First-principles data

Cs2AgNbSe4 in Fddd by r2SCAN+rVV10 → gap slope with pressure 1.6 meV/GPa, computed gap slope with log volume -0.03 eV, computed least direct gap slope with log volume 0.02 eV, hydrostatic bulk modulus 16.7 GPa
Ba2Pd2Bi in Immm by r2SCAN+rVV10 → interband ε2 (0.5 eV) 25, interband ε2 (0.75 eV) 13, interband ε2 (1 eV) 14, interband ε2 (1.25 eV) 12, interband ε2 (1.5 eV) 10, interband ε2 (2 eV) 13
orthorhombic AlGeTe3 in Cmc2_1, No. 36 by r2SCAN+rVV10 → electrons per atom (filled shells, Te 5p) 4.2, band centre from the Fermi level (filled shells, Te 5p) -2.42 eV
HfTi3Mn2 in P4/mmm by DFT-r2SCAN → nearest neighbours (Ti–Mn) 2.66 Å, nearest neighbours (Hf–Ti) 3.00 Å
monoclinic CoLaNaO6W in P2_1, No. 4 by r2SCAN+U → mean Bader charge (Na) 0.90 e, mean Bader charge (La) 2.17 e, mean Bader charge (Co) 1.45 e, mean Bader charge (W) 3.15 e, mean Bader charge (O) -1.28 e
rhombohedral I6In2NpTl in R3, No. 146 by r2SCAN+U → magnetisation 0.097 T
tetragonal Ba2BrLuS3 in P4/nmm, No. 129 by r2SCAN+rVV10 → electrons per atom (filled shells, Ba 5p) 6.0, band centre from the valence band top (filled shells, Ba 5p) -12.31 eV, electrons per atom (filled shells, Lu 5d) 2.1, electrons per atom (filled shells, Lu 4f) 14, band centre from the valence band top (filled shells, Lu 4f) -3.22 eV, electrons per atom (filled shells, S 3p) 5.1
monoclinic As6BaPd4 in C2/c, No. 15 by DFT-r2SCAN → field gradient Vzz (Ba) -4.62 ×10²¹ V/m², field gradient's asymmetry (Ba) 0.66, quadrupole coupling size (Ba) 26.3 MHz, highest NQR line (Ba) 14.1 MHz